Simulation summary

r2SCAN predicts that vacancy-mediated migration of Ni in cubic RhAl (rhodium aluminide) [Pm-3m] (Al-site substitutional–vacancy pair, vacancy also on the Al site) (remark: not checked against measurements; activation energies built on it missed their lab check) has a migration barrier in all three dimensions of 2.60 eV and a peak energy of the highest impurity–vacancy exchange step, measured from the most strongly bound impurity–vacancy pair of 2.60 eV.